Computed values

According to r2SCAN on r2SCAN+rVV10 geometries, a surface Co atom (bonded to 9 Co, and to C of the adsorbate; 0.1 Å above the adsorbate-free surface's top heavy atom; one of 3 alike) beside reacted COS (split into CO (on Co) and S (on Co)) on uncovered (0001) face of cobalt (θ = 1.19 nm⁻²) (remark: other products may be lower) has an initial-state Bader charge of Co (no core hole) of 0.09 e, a Bader charge of Co with the core hole (hole charge included) of -0.03 e, a site-resolved Co spin moment in the electronic ground state of 1.62 μB and a spin magnetic moment localised on the cobalt site with the core-level vacancy present of 0.34 μB.
According to r2SCAN on r2SCAN+rVV10 geometries, a Co atom (bonded to 5 C and Co; one of 2 alike) of intact adsorbed dicobalt hexacarbonyl tert-butylacetylene on clean m-ZrO2(-111) (θ = 0.75 nm⁻²) (remark: at best metastable, as a reacted form is lower) has an initial-state Bader charge of Co (no core hole) of 0.60 e, a Bader charge of Co with the core hole (hole charge included) of 0.41 e, a change in adsorbate Bader electron population from the ground state to the core-hole state (overestimates electron transfer) of 0.16 and a highest minus lowest initial-state Co 2p3/2 core-level shift (CLS) among like atoms of 0.20 eV.